Computed values

[r2SCAN+rVV10] amorphous Hf2Si2O5N2, reaction Hf-O + H2 → Hf-H + H-O of one molecule with one Hf-O bond, at one 2.33 Å bond picked as typical, with the attacked Hf bonded to 5 O and 2 N, and the leaving O to 1 Si and 2 Hf at angles of 87° and 108° to the bond, at the transition state (remark: a learned potential made the glass; the attacked bond doesn't fully break): partial charge of the attacked hafnium from Bader analysis = 2.49 e, AIM charge on the departing oxygen atom = -1.44 e, Bader effective charge of the attacking H atom from the molecule = -0.49 e, net atomic charge of the transferred H from Bader analysis = 0.53 e